DFT results

Compound  Symmetry  System  Functional  Minimum principal value of the onsite force-constant tensor Φii of the zirconium atom [eV/Å²]  on-site force constant of Zr along the intermediate principal axis [eV/Å²]  on-site IFC of Zr (stiffest axis) [eV/Å²]
alpha-Ga2O3  R-3c  Zr on Ga's site, charge +1  DFT-PBEsol  20.8  26.6  26.6